* Ba₂Be₂O₇B₂ (P-6c2, hexagonal): r2SCAN density of states effective mass for electrons 0.56 m_0, conduction-band effective DOS at 300 K 1e+19 cm^-3, energy separation to the next conduction band 0.39 eV, effective mass of holes 15 m_0, mh* (DOS) 17 m_0, effective density of states in the valence band at 300 K 1.8e+21 cm^-3
* Li2PoO3 (Cmme): HSE06 computed VBM–CBM gap 3.9 eV